DFT results

Q: What does DFT (r2SCAN) give for NiAs-type NiSb (10-11) (top layer half a layer of Ni, then Sb)?
A: The outer atoms move out from slab middle (Ni) is -0.49 Å.

Task: estimate the DFT (r2SCAN) result for monoclinic Ti3Y2Si4 (0 0 1) (P2_1/c, #14) (top layer half a layer of Ti, then Y).
Answer: tensile surface stress averaged over directions 1.3 N/m

Task: estimate the DFT (r2SCAN) result for tetragonal SrS3 (1 0 0) (P-42_1m, #113) (top layer S, then SrS, from the bulk band edges).
Answer: ionization energy 5.8 eV

Task: estimate the r2SCAN+U result for triclinic MgV4O10·4H2O (0 1 0) (P-1, #2) (top layer O, then O and H).
Answer: outer atoms move out from slab middle (O) -0.01 Å

Q: What does r2SCAN+rVV10 give for orthorhombic Ba3SiO (0 1 1) (Imma, #74) (top layer half a layer of Ba, then Si, from the bulk band edges)?
A: The ionization energy is 2.6 eV.

Q: What does r2SCAN+rVV10 with HSE06 band edges give for a vacancy on the H sublattice (V_H) in orthorhombic C6H4Ag2N8 (Pna2_1, #33) (4a site at (0.15, 0.78, 0.26))?
A: The unpaired electrons (charge +1) is 0.00, the unpaired electrons (charge 0) is 1 and the unpaired electrons (charge -1) is 0.00.

Task: estimate the DD-RSH-CAM result for a vacancy on the Y sublattice (V_Y) in rhombohedral Ti3Y4GeO14 (R-3m, #166) (3a site at (0, 0, 0)).
Answer: transition level above valence band (+3/0) 1.41 eV and transition level below conduction band (+3/0) 4.29 eV

Task: estimate the r2SCAN with HSE06 band edges result for interstitial H in K3VO3S (P21/m).
Answer: emission width at 300 K (hole capture at charge 0) 0.66 eV

Task: estimate the r2SCAN with HSE06 band edges result for Al at the Si position (Al_Si) in monoclinic ZrSi2O6 (C2/c, #15) (at the allowed chemical potentials that minimize its formation energy) (remark: further charges may be stable).
Answer: formation energy with Fermi level in mid gap 0.38 eV

Task: estimate the r2SCAN+rVV10 with HSE06 band edges result for a vacancy on the Ge sublattice (V_Ge) in monoclinic GeAsSe (C2/m, #12) (at the allowed chemical potentials that minimize its formation energy).
Answer: formation energy with Fermi level at valence band top (charge 0) 1.73 eV, formation energy with Fermi level at valence band top (charge -1) 2.71 eV and formation energy with Fermi level at valence band top (charge -2) 3.60 eV

Task: estimate the r2SCAN+rVV10 with HSE06 band edges result for H in an interstitial position (H_i) in tetragonal ordered HgGe0.5Si0.5As2 (I-4, #82) (at the allowed chemical potentials that minimize its formation energy).
Answer: formation energy with Fermi level in mid gap 1.09 eV

Q: What does r2SCAN with HSE06 band edges give for Al at the Mg position (Al_Mg) in tetragonal ordered Mg0.5Hg0.25Zn0.25S (I-42m, #121) (at the allowed chemical potentials that minimize its formation energy) (remark: further charges may be stable)?
A: The formation energy with Fermi level at valence band top (charge +1) is -1.64 eV and the formation energy with Fermi level at valence band top (charge -1) is 4.49 eV.